DFT results

With DFT (r2SCAN), we obtain for AgNaVF6 in F-43m a cell volume per atom of 16.4 Å³ per atom.
Calculations on HfTaNb2Ni4Si8 in I4mm, No. 107 (spins alternating (110) planes) with hybrid DFT (HSE06) yield a calculated band-gap energy of 0.00 eV.